First-principles data

Task: estimate the MS0 result for a neutral gallium antisite on the antimony site (Ga_Sb) in AlGa3P2Sb2 [C2, no. 5] (32-atom cell, from the pure elements) (remark: doubtful: it includes the strain energy of another functional's geometry).
Answer: defect formation energy 1.85 eV

Q: What does HSE06 give for a neutral indium self-interstitial (In_i) in Al2GaInP4 [I-4, no. 82] (32-atom cell, from the pure elements) (remark: doubtful: it includes the strain energy of another functional's geometry)?
A: The defect formation energy is 5.47 eV.